Crystal, Space group, Functional, Result, lab value
KO3, I4/mcm, r2SCAN meta-GGA, density 2.21 g/cm³; energy above competing phases 53 meV/atom; cohesive energy 2.99 eV/atom, -
Co2Al, P-3m1, r2SCAN meta-GGA, density 7.00 g/cm³; energy above competing phases 36 meV/atom; cohesive energy 4.67 eV/atom; states at Fermi level 0.43 per eV per atom, -
Zr6PdZn, Pm-3, r2SCAN meta-GGA, density 7.26 g/cm³; energy above competing phases 66 meV/atom; cohesive energy 5.17 eV/atom; states at Fermi level 1.27 per eV per atom, -
BaV4O9, P2/c, r2SCAN+U, density 4.79 g/cm³; energy above competing phases 7 meV/atom, -
Li6Sn2O7, P-1, r2SCAN meta-GGA, density 4.23 g/cm³; energy above competing phases 11 meV/atom; cohesive energy 4.43 eV/atom, -
Zr2Mo3Co, P63/mmc, r2SCAN meta-GGA, density 8.52 g/cm³; energy above competing phases 76 meV/atom; cohesive energy 5.59 eV/atom; states at Fermi level 0.81 per eV per atom, -
NbVO5, Pnma, r2SCAN meta-GGA, density 3.22 g/cm³; energy above competing phases -41 meV/atom; cohesive energy 6.31 eV/atom, -
Sm2Os2Al, Immm, r2SCAN meta-GGA, density 11.01 g/cm³; energy above competing phases 14 meV/atom; states at Fermi level 0.80 per eV per atom, -
Fe19Si12O48, P-1, r2SCAN+U+rVV10, density 4.18 g/cm³; energy above competing phases 43 meV/atom, -
Mg3BN3, P63cm, r2SCAN meta-GGA, density 2.41 g/cm³; cohesive energy 4.71 eV/atom, "Mg3BN3 (tetragonal, high-pressure phase): density 2.75 g/cm³"
Ba3PbF8, I4/mmm, r2SCAN meta-GGA, density 5.57 g/cm³; energy above competing phases 4 meV/atom; cohesive energy 5.08 eV/atom, -
Eu3Pd3ZnAs4, Pmmm, r2SCAN meta-GGA, density 8.29 g/cm³; energy above competing phases 49 meV/atom; cohesive energy 3.86 eV/atom; states at Fermi level 0.68 per eV per atom, -
hexagonal GeSb2Te4, R-3m, r2SCAN+rVV10, density 6.33 g/cm³; cohesive energy 2.91 eV/atom, "density 6.467 g/cm³ (stable, layered, calculated from lattice parameters)"
α-Gd2Mo3O12, -, r2SCAN+U, density 5.63 g/cm³; energy above competing phases -20 meV/atom, Gd2Mo3O12 (phase not stated): density 4.6 g/cm³
Li8TaNb7O24, R3, r2SCAN meta-GGA, density 4.99 g/cm³; energy above competing phases 0 meV/atom; cohesive energy 6.16 eV/atom, -
KNa2Mg2H7, I4/mmm, r2SCAN+rVV10, density 1.57 g/cm³; energy above competing phases 14 meV/atom; cohesive energy 2.26 eV/atom, -
MgHgO2, R-3m, r2SCAN meta-GGA, density 8.00 g/cm³; energy above competing phases -2 meV/atom; cohesive energy 3.65 eV/atom, -
Cu2HgSiSe2S2, C2, r2SCAN meta-GGA, density 5.77 g/cm³; energy above competing phases 21 meV/atom; cohesive energy 3.41 eV/atom, -
Cd2ZnSe3, Imm2, r2SCAN meta-GGA, density 5.48 g/cm³; energy above competing phases 9 meV/atom; cohesive energy 2.65 eV/atom, -
Hf2Mn, Fd-3m, r2SCAN meta-GGA, density 11.91 g/cm³; energy above competing phases 37 meV/atom; cohesive energy 5.38 eV/atom; states at Fermi level 0.71 per eV per atom, -
CsSb5Te8, C2/m, r2SCAN+rVV10, density 5.81 g/cm³; energy above competing phases 20 meV/atom; cohesive energy 2.74 eV/atom, -
NaInO2, R-3m, r2SCAN meta-GGA, density 5.70 g/cm³; energy above competing phases -171 meV/atom; cohesive energy 4.17 eV/atom, -
Nb4O5, Cmmm, r2SCAN meta-GGA, density 6.76 g/cm³; energy above competing phases 32 meV/atom; cohesive energy 6.83 eV/atom; states at Fermi level 0.24 per eV per atom, -
LiGe2N3, Cmc21, r2SCAN meta-GGA, density 4.86 g/cm³; energy above competing phases -120 meV/atom; cohesive energy 4.40 eV/atom, -